First-principles data

formula & space group & system & functional & remark & ¹⁷⁷Hf HFC principal value A$_{ii}$ (lowest in magnitude) [MHz] & ¹⁷⁷Hf A-tensor eigenvalue of intermediate magnitude [MHz] & largest-magnitude principal value of the ¹⁷⁷Hf hyperfine tensor [MHz] \\
\hline
m-HfO$_2$ & - & complex of a F-on-O substitution and a Mg-on-Hf substitution (F$_\text{O}$–Mg$_\text{Hf}$), charge 0, spin 1/2, on the O site with 3 Hf at a mean 2.08 Å, about C1 symmetry, nucleus: Hf with 7 O at 2.04 to 2.23 Å, 2.23 Å from the atom with the most spin & HSE06 & this charge is never the stable one; the isotropic part lacks core polarization & -15.7 & -16.4 & -17.9 \\
HfZrO4 & Pc & Sc on Hf's site next to Ta on Hf's site, polar orthorhombic phase, Hf and Zr in alternate (001) planes, charge +1, spin 1/2, about C1 symmetry, nucleus: Hf with 7 O at 2.04 to 2.25 Å, 2.25 Å from the atom with the most spin & HSE06 & the isotropic part lacks core polarization & -14.1 & -15.2 & -16.5 \\
HfSiO4 & I41/amd & Al on Si's site next to Si on Hf's site, charge -2, spin 1/2, about C1 symmetry, nucleus: Hf with 8 O at 2.07 to 2.25 Å, 3.15 Å from the atom with the most spin & HSE06 & the isotropic part lacks core polarization & 4.37 & 4.73 & 5.44 \\
baddeleyite (ZrO$_2$) & - & complex of a Hf-on-Zr substitution and a N-on-O substitution (Hf$_\text{Zr}$–N$_\text{O}$), charge +2, spin 1/2, on the O site with 3 Zr at a mean 2.09 Å, about C1 symmetry, nucleus: Hf with 6 O at 2.06 to 2.25 Å and 1 N at 2.24 Å, part of the defect, 2.24 Å from the atom with the most spin & HSE06 & the isotropic part lacks core polarization & -14.4 & -14.9 & -17.1 \\